{"formula": "RaEuHfZrO6", "sg": "F-43m", "xc": "HSE06 hybrid DFT", "calculated minimum direct band gap [eV]": 2.81, "calculated electronic band gap Eg with SOC included [eV]": 2.47}